DFT results

clean Ge(001)-2x1 with its in-plane lattice constant changed by −1.5%, reaction SiH3CH3(g) → SiH2CH3* + H* (dissociative adsorption) at the two atoms of one dimer (bare Ge and bare Ge), 2.48 nm² surface cell
functional: r2SCAN+rVV10
length of the new Si-Ge bond in the product: 2.38 Å
length of the new H-Ge bond in the product: 1.54 Å